First-principles data

crystal & symmetry & system & functional & strain normal to the (001) plane [%] \\
\hline
Cu2InAlS4 & #82 & -1% (001) biaxial strain & GGA-PBE & 1.241 \\